DFT results

## amorphous SrTiO3, reaction Sr-O + H2O → Sr-OH + H-O of one molecule with one Sr-O bond, at one 2.41 Å bond picked for a low product, with the attacked Sr bonded to 7 O, and the leaving O to 1 Ti and 3 Sr at angles of 98°, 112° and 116° to the bond, with the molecule beside it, before it reacts
r²SCAN+rVV10 results
remark: a learned potential made the glass; other bonds change too
Bader charge on the attacked Sr atom: 1.64 e
QTAIM charge of the leaving O atom: -1.27 e
Bader charge on the O atom of the molecule: -1.40 e
net Bader charge on the transferring H: 0.63 e